Computed values

Within DFT (r2SCAN), Ca₂IrPtAl₄ (space group No. 38) is found to have a L* value of 76, a CIE a* of 9, a yellowness (b*) of 9 and a CIELAB chroma C* of 13. Ca₇HfN₆ (space group No. 72) was studied in r2SCAN shifted to the HSE06 gap, where its long-wavelength index of refraction equals 2.32, its electronic part of the relative permittivity (εel) equals 5.39, its n at 589 nm equals 2.49, its optical birefringence (λ → ∞) equals 0.044, its birefringence value (Δn) at λ = 589 nm equals 0.046 and its direct absorption edge (α = 1 μm⁻¹) equals 2.55 eV. Within r2SCAN+rVV10, BiSb₃ (space group No. 166) is found to have a ⟨q_Bader⟩(Bi) of 0.22 e and a ⟨q_Bader⟩(Sb) of -0.07 e. AuZnAl (space group No. 216) was studied in DFT (r2SCAN), where its wavelength of the dip in reflectivity equals 400 nm and its R_min at the reflectivity dip equals 28 %. La₂MnAgC (space group No. 123) was studied in DFT (r2SCAN), where its highest spin moment in any atom-centred sphere equals 3.01 μB. Pr5Co2B6 (space group R-3m) was studied in DFT (r2SCAN), where its EFG Vzz (Co) equals -1.13 ×10²¹ V/m², its asymmetry parameter η of the Co EFG tensor equals 0.00, its magnitude of e²qQ/h at the Co site equals 11.4 MHz, its highest nuclear quadrupole resonance frequency of cobalt equals 2.45 MHz, its EFG Vzz (B) equals 0.55 ×10²¹ V/m² and its asymmetry parameter η of the B EFG tensor equals 0.01. YAgSi (space group No. 189) was studied in DFT (r2SCAN), where its ratio of absorption cross-section to particle volume for a small sphere suspended in water at wavelengths of 400 to 700 nm equals 11 μm²/μm³ and its ratio of absorption cross-section to particle volume for a small sphere suspended in water at wavelengths of 700 to 1350 nm equals 4.0 μm²/μm³. Within hybrid DFT (HSE06), Rb₂NaBAs₂ (space group No. 12) is found to have a computed minimum direct band gap of 2.23 eV and a computed band gap with SOC of 2.11 eV.